Computed values

Li₈ThO₆ (space group R-3, #148) by r²SCAN -> total magnetic moment per atom 0.00 μ_B/atom